crystal	symmetry	system	method	result
MgMnIn4Se5S3	P1, triclinic	-	SCAN+rVV10	electronic density of states near the Fermi level (within about 0.4 eV) 0.084 states/eV per atom; spin polarisation near the Fermi level 90.37 %; maximum local spin moment 4.356 Bohr magnetons
Ag5Al	C2/m	-	WC	electronic density of states near the Fermi level (within about 0.4 eV) 0.267 states/eV per atom
PdCu5Zn6	C2/m, monoclinic	In-on-Zn substitution (InZn) (next to 6 Cu, 2 Pd and 4 Zn), 1 in 18	GGA-PBEsol	electronic density of states near the Fermi level (within about 0.4 eV) 0.257 states/eV per atom
Zr5Sb3Se	P6_3/mcm, hexagonal	P-on-Se substitution (PSe), 1 in 4	GGA-PBEsol	electronic density of states near the Fermi level (within about 0.4 eV) 0.579 states/eV per atom
RuCo2NiAl4	P4/mmm, tetragonal	-	LDA	electronic density of states near the Fermi level (within about 0.4 eV) 0.493 states/eV per atom
LaRu2Al2B	P4/mmm, tetragonal	-	r²SCAN	electronic density of states near the Fermi level (within about 0.4 eV) 0.371 states/eV per atom
Sc2AgAl2	P4/mbm	-	HSE03	electronic density of states near the Fermi level (within about 0.4 eV) 0.581 states/eV per atom
Co3Ni5Ge8	Pm	-	LDA	electronic density of states near the Fermi level (within about 0.4 eV) 0.424 states/eV per atom